Calculated properties

B2GP-PLYP-D3(BJ)//ωB97X-D3(BJ) run on gas-phase dissociative ionization e⁻ + CuCp(PF3) → CuCp⁺ + PF3 + 2 e⁻ (remark: not checked against measurements) finished: thermochemical threshold energy at 0 K = 9.69 eV
r2SCAN+rVV10 run on wurtzite Al0.75Sc0.25N with compensating vacancies on 4.17% of the cation sites and compensating vacancies on 4.17% of the N sites, stress-free, one quasi-random Al34Sc12N46 cell (remark: this method missed its lab check) finished: electromechanical coupling kt² = 25.6 %